gaseous Mo(allyl)(CO)2⁻, singlet, anion of: (allyl)dicarbonylmolybdenum / ωB97M-V//ωB97X-D3(BJ) / electronic energy of the triplet relative to the singlet 0.21 eV
Pca2_1 Hf0.5Zr0.5O2 (100) slab in vacuum (6 cation layers), polar axis c, Hf and Zr in alternate planes, 1×2 cell, bare, doped with 2 N for O and 1 O vacancy per 51 Å² cell, dopants in the second cation layer at the face with the lower vacuum level before doping / r2SCAN on r2SCAN+rVV10 geometries (remark: the same calculation in r2SCAN+rVV10 missed its lab check; the doped film is only metastable with the dopants in the middle) / segregation energy from the film's middle (negative if favorable) -0.186 eV per N
HF-induced Si–Si bond scission in the silicon model cluster SiH2(OH)–SiF3 in the aqueous phase, microsolvated by 3 extra waters, 1 mol/L etchant, associative route / DLPNO-CCSD(T)/CBS//B3LYP-D4 plus ωB97M-V/SMD solvation (remark: this method missed its lab check) / Gibbs energy barrier at 25 °C (largest rise from the reactants or any minimum reached first, even off the path) 50.2 kJ/mol / log10 of the Eyring rate per bond in s⁻¹ (25 °C, 1 mol/L of etchant) 4.0
adsorbed iridium cluster of 3 atoms on clean α-Al2O3(0001), adsorbed without reacting with the surface / rev-vdW-DF2 (remark: the same calculation in r2SCAN+rVV10 missed its lab check; the flat form isn't level) / energy of the heaped or upright form less the flat-lying form 0.16 eV
an isolated pair of neutral P and S atoms, lowest electronic state found, spin-unrestricted / scalar-relativistic Hartree-Fock (remark: unlike r2SCAN's) / net number of unpaired spins (0.5 Å apart) 1
slab model of the tetragonal ZrO2 (112) surface (P42/nmc, free-standing, 8 cation layers), indexing cell 3.6 × 3.6 × 5.2 Å, biaxial strain: -1.5%, adsorbates: none / HSE06 on r2SCAN+rVV10 geometries (remark: not checked against measurements; the k-mesh can miss a band edge) / ionisation energy (mean of both faces) 6.77 eV / electron affinity (mean of both faces) 2.00 eV / computed band gap (counting any surface states) 4.78 eV
the aqueous cleavage of the Si-Cl bond of Si(OSiH3)3-Cl (a cluster model of SiO2 with leftover Cl) by HF2⁻, 3 further explicit waters, etchant at 1 mol/L, associative path / ωB97M-V/C-PCM//B3LYP-D4 (remark: this method missed its lab check) / Gibbs energy of the reactant complex relative to the separated reactants (25 °C) 43.3 kJ/mol / Gibbs energy of the first transition state relative to the separated reactants (Si-F forms, 25 °C) 40.7 kJ/mol / Gibbs energy of the intermediate relative to the separated reactants (adduct, 25 °C) 5.3 kJ/mol / Gibbs energy of the second transition state relative to the separated reactants (Si-Cl breaks, 25 °C) 10.6 kJ/mol / Gibbs energy of the product complex relative to the separated reactants (25 °C) -49.1 kJ/mol
amorphous ternary oxide containing gallium and zinc in a mole ratio of 2 to 1, O atom (neighbours Ga at 1.84 Å (which has 4 O), Ga at 1.84 Å (4 O), Zn at 2.05 Å (4 O); 2.13 Å from the defect) at an O vacancy (charge +2; the missing O was bonded to 1 Ga and 2 Zn; nearest metals Ga at 1.9 Å, Zn at 2.9 Å, Ga at 2.9 Å, Zn at 3.0 Å and Zn at 3.1 Å) / LAK ΔSCF on r2SCAN geometries (remark: not checked against measurements; a learned potential made the glass; without the cell's charged background, about 0.2 eV higher per unit of positive charge) / core-level O 1s binding-energy shift (relative to its element's mean in the defect-free film) 0.27 eV
CCCHCHCHCHCHO + O → CCCHCHCHCHCO + OH reaction with all species adsorbed on Cu(111) / RPBE//rev-vdW-DF2 (remark: not checked against measurements) / reaction energy (each species adsorbed separately) -0.58 eV
gaseous CH3CO, name: acetyl radical / CCSD(T)//ωB97X-D3(BJ) (remark: not checked against measurements) / vertical ionization energy 8.27 eV / anion vertical detachment energy 0.68 eV
cubic Ir (Fm-3m), freestanding 1.78-nm-thick (111)-oriented thin film, slab of 8 atomic layers, ordered H adlayer (7.8 atoms/nm²) on the top surface / r²SCAN (remark: not checked against measurements) / adsorption energy per H atom (against ½ H2, negative if bound, without zero-point energy) -0.53 eV
gas-phase dissociative ionization e⁻ + TaCl3(OEt) → TaCl3 + OEt⁺ (rearranged) + 2 e⁻ / PBE0-D3(BJ)//ωB97X-D3(BJ) (remark: not checked against measurements; a ground state's spin is unsure) / thermochemical threshold energy at 0 K 10.85 eV